DFT results

DFT-PBE gives Al5PAs4 (Cm) a calculated widest gap near the Fermi level of 1.432 eV and a calculated gap between filled and empty levels of 1.432 eV. DFT-PBEsol predicts that the (010) surface of Ge5SSe2Te2 (Cm) (6.0 Å film) (remark: doubtful: the cell's symmetry or starting geometry may have kept it from a lower structure) has a mean distance to the nearest neighbour of 2.511 Å, a distance between the film's outermost nuclei of 4.101 Å and a shortest distance between two atoms of 2.216 Å. PBE+D3 predicts that the (001) surface of Sn2GeSi (C2/m) (15.0 Å film, hydrogen-capped) (remark: doubtful: it includes the strain energy of another functional's geometry) has a surface energy relative to the bulk and H2 molecules of 0.818 J/m². DFT-PBE predicts that the Vac_V (q = 0) defect in Ti3V2Si3 (P6_3/mcm) (pure-element reservoirs, 32-atom supercell) (remark: doubtful: it includes the strain energy of another functional's geometry) has a defect formation energy of 2.70 eV.